Computed values

According to BEEF-vdW, AgSn4Se5 in I4/m, tetragonal (remark: doubtful: it includes the strain energy of another functional's geometry) has a ΔE_f of -0.36 eV/atom.
According to r2SCAN, zeta′-Au5Sn(10-10) surface (8.8 Å film) has a density of electronic states g(E) within roughly 0.2 eV on either side of the Fermi level of 0.269 states/eV per atom.
At the PBEsol level, the (010) surface of Rb2CuTaSe4 in Fddd (17.3 Å film) shows an IP of 4.44 eV.
According to HISS, Au7CuIn2Sb2 in C2/m, monoclinic has a density of electronic states g(E) within roughly 0.4 eV on either side of the Fermi level of 0.301 states/eV per atom.
At the r2SCAN level, the point defect Pb_{In} (site 3 of 4) in In4Ga3As7 in Cm, monoclinic (1 in 12) (remark: doubtful) shows a ΔE_sub of 1.29 eV.
At the r2SCAN level, a neutral Al-on-As antisite (site 3 of 5) in Ga5Al2As5Sb2 in P1 (28-atom cell) shows an average outward displacement of the defect's nearest neighbors of 0.047 angstrom and a maximum change in position of a host atom of 0.113 angstrom.
At the LDA level, NiPt(11-20) surface in P3m1, trigonal (5.3 Å film) shows a density of electronic states g(E) within roughly 0.2 eV on either side of the Fermi level of 2.017 states/eV per atom, a spin polarisation near the Fermi level of -57.92 % and a largest single-site spin moment (m_max) of 0.902 μB.
At the r2SCAN level, C substituting for N (next to 1 Nb, 1 Ta and 4 Ti) in Ti2TaNbN4 in I4/mmm (1 in 20) shows a lattice constant a of 4.337 angstrom, a c-axis length of 8.644 angstrom, a ⟨d⟩ from the doped site to its 6 NNs of 2.124 angstrom and a volumetric strain based on volume per atom of 0.332 %.
At the r2SCAN+SOC level, Sc3Pt3CuGe2 in P-62m, hexagonal shows a density of electronic states g(E) within roughly 0.2 eV on either side of the Fermi level of 0.483 states/eV per atom.
According to SevenNet-0 (machine-learned potential), CoNi4(110) surface in I4/m, tetragonal (7.8 Å film) has a surface energy γ of 2.24 J/m2.
At the r2SCAN level, Mg4CuO5(110) surface in I4/mmm, tetragonal (4.2 Å film) shows an electron affinity of 4.27 eV.
At the MACE-MPA-0 (machine-learned potential) level, the point defect Au_{Mo} in Cr3Si-type Mo3Sn (1 in 24) shows a ΔE_sub of 1.54 eV.
At the r2SCAN level, CaIr2Si in I4_1/amd, tetragonal shows a density of electronic states g(E) within roughly 0.4 eV on either side of the Fermi level of 0.432 states/eV per atom.
At the r2SCAN+D3(BJ)-ATM level, the point defect Sb_{Zn} in strontium zinc silicate in P-42_1m, tetragonal (1 in 4) shows a ΔE_sub of 4.54 eV.
According to HSE06, the (100) surface of Hf4RuRh3 in I4/mmm (4.5 Å film) has a density of electronic states g(E) within roughly 0.2 eV on either side of the Fermi level of 0.524 states/eV per atom.
According to PBEsol, the (010) surface of Ni2SnSb in Pbcm (10.2 Å film) has a surface energy γ of 1.22 J/m2.
According to HSE12s, the point defect Al_{Sn} (site 1 of 4) in Sn4S3SeTe4 in P3m1, trigonal (1 in 12) has a density of electronic states g(E) within roughly 0.4 eV on either side of the Fermi level of 0.218 states/eV per atom.
According to r2SCAN, InSiO3 in P-31m, trigonal has a calculated direct band gap of 3.565 eV.
According to DD-PBE0, Tl4ZrS4 in C2/m, monoclinic has a calculated largest energy gap near the Fermi level of 1.704 eV and a calculated energy of the lowest unoccupied state relative to the highest occupied state of 1.704 eV.
According to PBEsol+DMFT, the point defect Fe_{Al}^× (14-fold site) in NdFe4Al8 in I4/mmm, tetragonal (26-atom cell) has a maximum long-time d-shell magnetic moment in the paramagnetic phase of 1.957 μB and a largest instantaneous d-shell moment m_inst of 2.412 μB.
At the PBEsol level, the point defect Au_{Cu} in BaCu2Al3 in Cmcm, orthorhombic (1 in 8) shows a density of electronic states g(E) within roughly 0.4 eV on either side of the Fermi level of 0.289 states/eV per atom.
At the MACE-MPA-0 (machine-learned potential) level, the point defect Va_{Sc}^× (6-fold site) in CsSc3Cu2Te6 in C2/m, monoclinic (36-atom cell, from the pure elements) shows a ΔE_f of 3.92 eV.
At the SevenNet-l3i5 (machine-learned potential) level, the point defect Ir_{Co} (6-fold site) in Hf4Co7Ge6 in Im-3m, cubic (1 in 14) shows a ΔE_sub of -0.19 eV.
At the PBEsol level, YTiPd6 in Pmm2 shows a ΔE_f of -0.68 eV/atom.